DFT results

Formula  Space group  Method  Computed bandgap [eV]
zirconium iron germanide ZrFe6Ge6  P6/mmm, hexagonal  LDA (VWN)  0.00
silver copper gallium selenide AgCuGa2Se4  I-4, tetragonal  RPBE  0.23